| Compound | Space group | Case | Functional | Remark | Result |
|---|---|---|---|---|---|
| Sr5Ag3 | Fmmm | - | DFT-HSE06 | - | density of states within about 0.4 eV of the Fermi energy 0.603 states/eV per atom |
| scandium sulfide (Sc₆S₅) | C2/m | - | r2SCAN+D3(BJ) | - | density of states within about 0.4 eV of the Fermi energy 0.492 states/eV per atom |
| calcium plutonium oxide (CaPuO₄) | R-3m | - | PBEsol+U | - | net spin moment 0.33 Bohr magnetons per atom |
| ordered La₂Si₀.₅Ge₀.₅Br₂ | P2/m | - | PBEsol+D3 | - | ΔE_mix vs. R-3m La₂SiBr₂ and R-3m La₂GeBr₂ 0.036 meV per atom |
| strontium iridium silicide (SrIr₂Si₂) | P4/nmm | - | DFT-PBEsol | - | volume per atom 17.3 Å3/atom |
| ordered In₀.₈Al₀.₂N | Cm | neutral N vacancy (VN) (site 1 of 5), supercell of 30 atoms | DFT-r2SCAN | doubtful: the result may have an error that comes from the set-up or the analysis | average outward displacement of the defect's nearest neighbors 0.277 Å |
| YAlO₃ perovskite | - | (001) facet, 10.3 Å slab | DFT-r2SCAN | - | IP 6.27 eV |
| Fe-Co-Pd compound Fe₂CoPd | P4/mmm | - | DFT-PBEsol | - | density of states within about 0.4 eV of the Fermi energy 0.838 states/eV per atom; degree of spin polarisation around E_F -61.32 %; Hill-averaged shear modulus G_H 87.25 GPa; VRH-averaged elastic modulus E 228.8 GPa; elastic tensor component C11 305.1 GPa; elastic tensor component C12 111.2 GPa |
| lanthanum zirconium telluride (LaZrTe₃) | C2/m | (110) facet, 7.8 Å slab | HSE12s | - | theoretical direct band gap 0.430 eV |
| Sr₃SSe₂ | Immm | - | DFT-r2SCAN | - | theoretical direct band gap 3.131 eV |
| Mn-Fe-Co-Ni compound MnFe₂CoNi₂ | P4/mmm | (110) facet, 5.2 Å slab | DFT-PBEsol | - | surface energy σ 2.63 J/m^2 |
| Ca-Rh-Cu compound CaRhCu₄ | F-43m | - | optPBE-vdW | - | density of states within about 0.4 eV of the Fermi energy 0.431 states/eV per atom |